Calculated properties

We ran DD-PBE0 on Ca2ZnF6 (space group P-3m1) and found that its computed smallest direct gap is 10.74 eV.
We ran hybrid DFT (HSE06) on monoclinic LuTaS4 (space group C2/c, no. 15) ([001] axis strained uniaxially by +1.5%) and found that its computed smallest direct gap is 1.423 eV, its energy relative to the unstrained cell is 1.967 meV/atom and its uniaxial stress, positive in tension is 2.002 GPa.
We ran HISS on orthorhombic ordered In0.25Al0.75P0.75As0.25 (space group Pmm2, no. 25) (+0.75% isotropic strain within the (001) plane) and found that its computed smallest direct gap is 2.498 eV.
We ran HSE06+D3 on SiH3Br (space group Cmc21) (at 4 GPa) and found that its computed smallest direct gap is 5.799 eV.
When trigonal Sn2GeS5Se (space group P3m1, no. 156) is calculated with CAM-B3LYP, the computed smallest direct gap is 3.772 eV.
We ran TPSSh on orthorhombic ordered Mg0.75Hg0.25Se (space group Cmmm, no. 65) and found that its computed smallest direct gap is 0.475 eV.
When rhombohedral ordered Ga0.8Al0.2P0.2As0.8 (space group R3m, no. 160) is calculated with DFT (r2SCAN), the computed smallest direct gap is 1.208 eV.
We ran DFT-PBEsol on Sn3ZnO4 (space group Pm) and found that its computed smallest direct gap is 1.054 eV.
We ran HSE03 on cubic IrPS (space group P2_13, no. 198) and found that its computed smallest direct gap is 3.049 eV.
When tetragonal perovskite KNbO3 ([001] axis strained uniaxially by +1%) is calculated with DD-r2SCANH, the computed smallest direct gap is 4.522 eV.
When BiSbTe2Cl2 (space group Pm) is calculated with HSE06+D3, the computed smallest direct gap is 1.789 eV.
We ran r2SCANh on orthorhombic CsMgZn3As3 (space group Pmm2, no. 25) and found that its computed smallest direct gap is 1.127 eV.
When orthorhombic ordered Ga0.4Al0.6P0.6As0.4 (space group Imm2, no. 44) (at a pressure of 3 GPa) is calculated with hybrid DFT (HSE06), the computed smallest direct gap is 2.188 eV.
We ran DFT-PBEsol on marcasite FeS2 (space group Pnnm, no. 58) (-0.75% isotropic strain within the (001) plane) and found that its computed smallest direct gap is 1.258 eV.
When t-ZrO2 (sheared by +1.5% between the [100] and [001] axes) is calculated with DD-RSH-CAM+SOC, the computed smallest direct gap is 6.882 eV. In the lab, ZrO2 (tetragonal, P42/nmc) shows a smallest direct gap of 5.87 eV (film, nanostructure, 5 nm layers in Al2O3 nanolaminate, Al2O3 absorption subtracted, optical transmission and reflection).
When monoclinic Pb5SnS2Te4 (space group Pm, no. 6) is calculated with r2SCAN+rVV10, the computed smallest direct gap is 0.583 eV.